## Ni₄Ir (110) surface in #87
r²SCAN results
work function: 4.36 eV

## Cr₃(PO₄)₂ in #14
r²SCAN+U+rVV10 results
cell volume per atom: 11.6 Å^3/atom

## CaSi₂B₂O₈ in #2
r²SCAN+rVV10 results
ρ: 3.80 g/cm^3
E_hull (compound itself excluded from the hull): 136 meV/atom
crystal binding energy relative to isolated atoms: 6.50 eV per atom
experiment: CaSi2B2O8 (danburite, Pnma): density 3 g/cm³ (298 K, specific gravity)

## Sr2Pt2Sn in C2/c, neutral Sr vacancy, Sr-rich
r²SCAN results
formation energy: 2.38 eV